[DFT-HSE06] Zn2Mg2Te3Se (No. 6): volume = 29.5 Å3/atom
[DFT-HSE06] La3Sb (No. 221) (remark: doubtful: it includes the strain energy of another functional's geometry): E_form = -0.70 eV atom⁻¹
[DFT-PBEsol] A15 Cr3Si: DOS within ~0.4 eV of EF = 0.680 states/eV per atom
[rMS-RPBEl] ordered AlAs0.75Sb0.25 (No. 156), As_Sb^× (site 2 of 2), 64 atoms per supercell: theoretical largest Eg near the Fermi energy = 0.905 eV, theoretical HOMO-LUMO energy gap ΔEHL = 0.905 eV
[DFT-HSE06] ZnNi2Ca2 (No. 71), Ca_Zn^×, 40-atom supercell, referenced to the pure elements (remark: doubtful: it includes the strain energy of another functional's geometry): ΔEf = 1.74 eV
[HSE06+D3(BJ)] Mg2SeI2 (No. 164): theoretical VBM–CBM gap = 3.34 eV
[MGGAC] Au4Pd3Sc2 (No. 12), (100) facet, 8.6 Å thin film: WF = 3.69 eV
[DFT-HSE06] Cr2CaB6 (No. 71): volume = 9.0 Å3/atom
[DFT-r2SCAN] TaWSi4 (P4/mmm): theoretical VBM–CBM gap = 0.00 eV
[DFT-r2SCAN] ScSiSe3, Ge_Si in a sheet, 1 in every 8 substituted: IP = 6.50 eV
[DFT (LDA)] CuPS (No. 62), (010) facet, 8.8 Å thin film (remark: doubtful: it includes the strain energy of another functional's geometry): E_surf = 0.66 J/m2
[DFT-HSE06] Al2SrTe4 (No. 125), (100) facet, 12.3 Å thin film: IP = 6.09 eV
[DFT (LDA)] BiAu3Ca2 (No. 191) (remark: doubtful): DOS within ~0.4 eV of EF = 0.378 states/eV per atom
[DFT-HSE06] Ga3ZnAu4La2 (No. 21), Y_La, 1 in every 6 substituted: DOS within ~0.4 eV of EF = 0.439 states/eV per atom
[DFT-PBEsol] Ti2Ge (No. 129), (100) facet, 11.0 Å thin film: WF = 3.88 eV
[DFT-HSE06] CaCu8As4 (I4/m), (101) surface, 10.7 Å film: DOS within ~0.2 eV of EF = 0.299 states/eV per atom